Simulation summary

Crystal	Symmetry	Functional	Result
Ni2 Pt1 Rh1 Si2	P4mm, #99	DFT (r2SCAN)	density of states at the Fermi level 0.35 per eV per atom
Al2 Sb1 Ti5	I4/mcm, #140	DFT (r2SCAN)	theoretical SOC-corrected band gap 0.00 eV
F1 H1 K1 O3 P1	P2₁, #4	DFT (r2SCAN)	hull distance 0.0 meV per atom; cohesive energy per atom 4.56 eV/atom; ρ_calc 2.37 g/cc
In1 La2 O1 Sc1	P4/mmm, #123	DFT (r2SCAN)	free-carrier plasma frequency 2.70 eV; vF,rms 2.93 ×10⁵ m/s; λ × ρ0 21.3 ×10⁻¹⁶ Ω m²; ħω_p,min 2.64 eV; maximum Drude plasma frequency 2.82 eV; resistivity × MFP along the best axis 20.9 ×10⁻¹⁶ Ω m²
Al1 Cs1 P2 S3 Se4	C2, #5	r²SCAN+rVV10	hole effective mass along the b axis 2.4 mₑ; [101̄] hole mass 3.7 mₑ; effective mass of holes at an angle of 13° to [101] 8.0 mₑ
Ru1 Sc2 Zn3	R3̄m, #166	DFT (r2SCAN)	bulk elastic modulus 120 GPa
La2 Rh4 Sc1 Si3	P4̄m2, #115	DFT (r2SCAN)	size of the Sc NMR quadrupolar coupling CQ 17.6 MHz; highest-frequency Sc NQR line 3.77 MHz
Ca1 Cu5 Ge2	Immm, #71	DFT (r2SCAN)	modulus of elasticity in shear 36.1 GPa; Young's modulus 96.7 GPa; Poisson ratio (ν) 0.34; ρ_calc 6.79 g/cc; bulk modulus −V(∂P/∂V) 98.7 GPa; universal anisotropy 1.5
NaTl4Np3O12	I4/mmm	r²SCAN+U	hull distance 23 meV per atom; ρ_calc 8.93 g/cc
CaY5Ru4	P4/mmm	DFT (r2SCAN)	unscreened free-electron (Drude) plasma energy 4.54 eV; lowest principal unscreened plasma frequency 4.04 eV; energy of the lowest plasmon mode 11.43 eV; localized surface plasmon resonance quality factor −ε1/ε2 at 633 nm 0.18; solar absorptance of an opaque sample 43 %; daylight transmission at 10 nm thickness 38 %
TiCrAg	P4/nmm	DFT (r2SCAN)	L* value 81; color coordinate a* 0.00; b* coordinate in CIELAB colour space 3; CIE 1976 a,b chroma 3
TaPd6Cu	P4/mmm	DFT (r2SCAN)	mean atomic volume 14.7 Å^3/atom
Rb4NiF6	R-3c	r²SCAN+U	theoretical band gap 5.24 eV
NaHF2	R-3m	DFT (r2SCAN)	electron effective mass 0.63 mₑ
Al1 B2 Co5 Hf2	P4/mbm, #127	DFT (r2SCAN)	5d-projected local density of states at the Fermi level per eV per hafnium atom 0.23; 3d-projected local density of states at the Fermi level per eV per cobalt atom 0.31; 3p-projected local density of states at the Fermi level per eV per aluminum atom 0.11; 2p-projected local density of states at the Fermi level per eV per boron atom 0.10
Bi3InSe6	R3m	r²SCAN+rVV10 shifted to the HSE06 gap	theoretical blueshift of the absorption onset from the bandgap 0.49 eV; direct-transition absorption onset at α = 10 × 10⁴ cm⁻¹ 1.90 eV; direct optical absorption coefficient α at λ = 589 nm 15 per μm; ideal solar cell efficiency for a 0.5 μm thick absorber with direct absorption only 22.2 %
Ba4 Na1 O12 Re3	Im3̄m, #229	DFT (r2SCAN)	5p-projected electron count per Ba site in the occupied bands 5.9; centroid of the occupied Ba 5p PDOS (E_VBM = 0) -12.82 eV; 5d-projected electron count per Re site in the occupied bands 4.4; centroid of the occupied Re 5d PDOS (E_VBM = 0) -4.74 eV; 2p-projected electron count per O site in the occupied bands 5.0; centroid of the occupied O 2p PDOS (E_VBM = 0) -4.65 eV
Ag1 Rb1 Te3 Zr1	P2₁/m, #11	r²SCAN+rVV10	effective electron mass in the b direction 0.30 mₑ; conduction-band effective mass at 4° from the a axis 1.0 mₑ; electron effective mass along a direction 4° from the reciprocal axis c* 4.2 mₑ
Li1 Na3 Te6 U2	C2/m, #12	r²SCAN+rVV10	energy offset ΔE to the next same-spin valence band 0.00 eV
Ca1 O2 Tl2	R3̄m, #166	r²SCAN+rVV10	average Tl Bader charge 0.56 e; average Ca Bader charge 1.54 e; average O Bader charge -1.33 e
Al1 Cu1 Pd1 Sc1	F4̄3m, #216	DFT (r2SCAN)	Bader volume averaged over Sc sites 10.1 Å^3; Bader volume averaged over Pd sites 23.4 Å^3; Bader volume averaged over Cu sites 17.1 Å^3; Bader volume averaged over Al sites 10.9 Å^3
C14H20N2S2	P-1	r²SCAN+rVV10	distance between the nearest carbon and hydrogen atoms 1.08 Å; distance between the nearest carbon and nitrogen atoms 1.34 Å; smallest carbon–carbon separation d_min 1.39 Å; distance between the nearest carbon and sulfur atoms 1.69 Å
Ba6Pd2Pt	Pnnm	DFT (r2SCAN)	electric field gradient (EFG) Vzz at palladium nuclei -0.71 ×10²¹ V/m²; quadrupole asymmetry parameter for palladium 0.36; size of the Pd NMR quadrupolar coupling CQ 11.4 MHz; highest-frequency Pd NQR line 3.33 MHz
Ir9 Sc2 Sr1	R3̄m, #166	DFT (r2SCAN)	unscreened free-electron (Drude) plasma energy 3.17 eV; localized surface plasmon resonance quality factor −ε1/ε2 at 633 nm 0.27; solar absorptance of an opaque sample 33 %; daylight transmission at 10 nm thickness 14 %; hyperbolic bandwidth 0.00 eV; mean imaginary part of the interband dielectric function from 800 to 2500 nm 62
sodalite-type Sr₄Al₆O₁₂S	-	DFT (r2SCAN)	electron density-of-states effective mass 0.44 mₑ; effective density of states in the conduction band at 300 K 7.2e+18 cm^-3; CB1–CB2 separation 1.82 eV; density of states effective mass of holes 43 mₑ; effective DOS Nv (T = 300 K) 7.1e+21 cm^-3; VB1–VB2 splitting 0.00 eV
TaCrPt14	P4/mmm	DFT (r2SCAN)	Bader volume averaged over Ta sites 11.2 Å^3; Bader volume averaged over Cr sites 9.3 Å^3; Bader volume averaged over Pt sites 16.0 Å^3
MnWO4	C2/c	r²SCAN+U	electron density-of-states effective mass 10 mₑ; effective density of states in the conduction band at 300 K 8.1e+20 cm^-3; ΔE to next CB (same spin) 0.04 eV; effective hole mass 2.3 mₑ; density of states effective mass of holes 4.4 mₑ; effective DOS Nv (T = 300 K) 2.3e+20 cm^-3
Pt1 S1 Sc4 Se2	P2/m, #10	DFT (r2SCAN)	mean imaginary part of the interband dielectric function from 800 to 2500 nm 18
Ce1 Cs2 Ge3 O9	P6₃/m, #176	hybrid DFT (HSE06)	theoretical smallest direct gap 4.31 eV; theoretical SOC-corrected band gap 4.23 eV
Sc2Ir3Si4	Cmce	DFT (r2SCAN)	average Sc Bader charge 1.60 e; average Ir Bader charge -1.85 e; average Si Bader charge 0.58 e
H1 Li4 Si2	Cmmm, #65	DFT (r2SCAN)	density of states at the Fermi level 0.081 per eV per atom
C11H12CoN2O4	P-1	r²SCAN+rVV10	2p-projected electron count per C site in the occupied bands 2.6; centroid of the occupied C 2p PDOS (E_VBM = 0) -5.75 eV; 2p-projected electron count per O site in the occupied bands 4.7; centroid of the occupied O 2p PDOS (E_VBM = 0) -4.48 eV